Q: What does DFT-PBEsol give for AgAu$_3$Sn (#15)?
A: The volume is 18 Å³/atom.

Q: What does MACE-MPA-0 (machine-learned potential) give for Zn$_2$GaIn (#51)?
A: The volume is 19 Å³/atom.